{"compound": "alpha-gallium mononitride", "system": "cadmium–arsenic complex (Cd_Ga–As_N), charge 0, spin 1/2, about Cs symmetry, nucleus: Ga with 4 N at 1.91 to 1.97 Å, 3.31 Å from the atom with the most spin", "method": "DD-PBE0 on HSE06 geometries", "remark": "the isotropic part lacks core polarization", "Fermi contact term for ⁶⁹Ga [MHz]": -10.2, "anisotropic part (A∥ − a_iso)/2 of the ⁶⁹Ga hyperfine interaction [MHz]": 0.35}
{"compound": "beta-gallium sesquioxide", "space_group": "C2/m", "system": "vacancy–zinc complex (Va_O–Zn_Ga), charge 0, spin 1/2, on the O site with 3 Ga at a mean 1.91 Å and the Ga site with 6 O at a mean 2.00 Å, about C1 symmetry, nucleus: Ga with 3 O at 1.84 to 1.88 Å, with the most spin", "method": "r²SCAN on HSE06 geometries", "remark": "this charge is never the stable one; the isotropic part lacks core polarization; in a test radical the isotropic part was over 25% off the all-electron value", "Fermi contact term for ⁶⁹Ga [MHz]": 2446, "anisotropic part (A∥ − a_iso)/2 of the ⁶⁹Ga hyperfine interaction [MHz]": 75.3}